Relaxed structures from a DFT study of the reaction Si3H8* → SiH3SiH2* + SiH3* on Si-terminated tetragonal MoSi2(112) precovered with 5.6 I per nm²

They can include metastable forms and reference structures, such as a clean host or a free molecule. Learned potentials proposed many of the starting structures, and made any amorphous part.

A slab (I7Mo24Si60), relaxed in rev-vdW-DF2 with the first 48 atoms held:
91
Lattice="12.8556 0 0 -3.222 9.6417 0 0 0 27.5" pbc="T T F"
Si 3.178 3.18 6
Si 9.606 3.18 6
Si -0.039 6.394 6
Si 6.389 6.394 6
Si 3.172 9.608 6
Si 9.6 9.608 6
Si 5.609 2.397 6.673
Si 12.036 2.397 6.673
Si 2.392 5.611 6.673
Si 8.82 5.611 6.673
Si -0.825 8.825 6.673
Si 5.603 8.825 6.673
Mo 1.581 1.583 7.321
Mo 8.009 1.583 7.321
Mo 4.793 4.797 7.321
Mo 11.22 4.797 7.321
Mo 1.576 8.011 7.321
Mo 8.004 8.011 7.321
Si 3.982 0.769 7.968
Si 10.41 0.769 7.968
Si 0.765 3.983 7.968
Si 7.193 3.983 7.968
Si 3.977 7.197 7.968
Si 10.404 7.197 7.968
Si 3.196 3.199 8.641
Si 9.624 3.199 8.641
Si -0.02 6.413 8.641
Si 6.407 6.413 8.641
Si 3.191 9.627 8.641
Si 9.619 9.627 8.641
Mo 5.597 2.385 9.289
Mo 12.024 2.385 9.289
Mo 2.38 5.599 9.289
Mo 8.808 5.599 9.289
Mo -0.836 8.813 9.289
Mo 5.591 8.813 9.289
Si 1.57 1.571 9.937
Si 7.997 1.571 9.937
Si 4.781 4.785 9.937
Si 11.209 4.785 9.937
Si 1.564 7.999 9.937
Si 7.992 7.999 9.937
Si 4 0.787 10.609
Si 10.428 0.787 10.609
Si 0.784 4.001 10.609
Si 7.212 4.001 10.609
Si 3.995 7.215 10.609
Si 10.423 7.215 10.609
Mo -0.018 6.41 11.241
Mo 3.193 9.602 11.234
Mo 3.212 3.209 11.287
Mo 9.631 3.17 11.252
Mo 6.383 6.417 11.255
Mo 9.597 9.623 11.265
Si 2.372 5.641 11.842
Si 5.629 2.4 11.881
Si 12.031 2.385 11.866
Si 8.795 5.614 11.887
Si -0.807 8.825 11.859
Si 5.552 8.855 11.859
Si 8.119 7.96 12.624
Si 8.033 1.569 12.732
Si 4.874 4.813 12.672
Si 11.228 4.779 12.735
Si 1.557 7.991 12.702
Si 1.598 1.569 12.752
Mo 4.032 0.766 13.126
Mo 0.791 4.001 13.112
Mo -2.392 7.217 13.112
Mo 7.26 3.992 13.161
Mo 10.472 0.815 13.254
Mo 3.961 7.223 13.263
Si 9.655 3.141 13.815
Si -0.042 6.328 13.842
Si 3.186 9.585 13.774
Si 3.282 3.028 13.889
Si -3.175 9.535 13.856
Si 6.207 8.15 14.067
Si 2.638 5.271 14.259
Si -0.451 2.267 14.448
Si 5.963 2.197 14.507
Si 9.243 5.431 14.479
Si 6.277 5.861 14.521
Si -0.635 8.719 14.457
I 9.738 0.14 16.017
I 2.855 7.128 16.028
I -0.145 2.376 16.93
I 9.838 5.294 16.907
I 5.971 1.734 16.988
I 5.997 5.627 17.006
I -0.712 8.803 16.958
